DFT results

Al3Cu2Rh (P4/mmm, No. 123) was studied in PET-OMAD-S (machine-learned potential) (remark: without LO-TO splitting), where its highest optical phonon frequency at Γ equals 354 1/cm.
Within MACE-MPA-0 (machine-learned potential), Ni6Ga2Al (C2/m) (remark: without LO-TO splitting) is found to have a highest optical phonon frequency at Γ of 296 1/cm.
Ba2Hf13O22 (Cmce) was studied in PET-OMat-S (machine-learned potential) (remark: without LO-TO splitting), where its highest optical phonon frequency at Γ equals 605 1/cm.
GeHfN2O (I4mm, No. 107) was studied in SevenNet-0+D3(BJ) (machine-learned potential) (remark: without LO-TO splitting), where its highest optical phonon frequency at Γ equals 848 1/cm.
Within GGA-PBEsol, KScTe2 (R-3m) (remark: without LO-TO splitting) is found to have a highest optical phonon frequency at Γ of 237 1/cm.
Within PET-OMat-S (machine-learned potential), CaAuAl4Ge2 (R-3m) (remark: without LO-TO splitting) is found to have a highest optical phonon frequency at Γ of 285 1/cm.
MoTe4W (Amm2, No. 38) was studied in LDA (remark: without LO-TO splitting), where its highest optical phonon frequency at Γ equals 283 1/cm.
Within PET-OMAD-S+D3(BJ) (machine-learned potential), AlC4LiN4 (P-43m, No. 215) (remark: without LO-TO splitting) is found to have a highest optical phonon frequency at Γ of 2256 1/cm.
Within r²SCAN, Be2HgTe3 (Imm2, No. 44) (remark: without LO-TO splitting) is found to have a highest optical phonon frequency at Γ of 451 1/cm.
Within GGA-PBEsol, Ba2BiO6P (Fm-3m, No. 225) (remark: without LO-TO splitting) is found to have a highest optical phonon frequency at Γ of 735 1/cm.
Be3HgS4 (P-43m, No. 215) was studied in PET-OMAD-S (machine-learned potential) (remark: without LO-TO splitting), where its highest optical phonon frequency at Γ equals 561 1/cm.
Within PET-OMat-S (machine-learned potential), HgMo3 (Pm-3n, No. 223) (remark: without LO-TO splitting) is found to have a highest optical phonon frequency at Γ of 196 1/cm.